HSE06 ΔSCF on r2SCAN geometries run on monoclinic ZrO2 in #14, Vac_O–Ca_Zr pair, charge -2, on the O site with 3 Zr at 2.05 to 2.16 Å, atom: Zr with 6 O at 2.05 to 2.33 Å, 2.0 Å from the defect (remark: such values missed their lab check, which had only other elements) finished: core-level Zr 3d binding-energy shift (relative to the perfect crystal) = -1.86 eV